tetragonal VCa₂O₄ in No. 138 by HSE06 → computed band gap 2.44 eV
perovskite lanthanum vanadium trioxide in No. 62 by PBE → net moment 0.00 μB/atom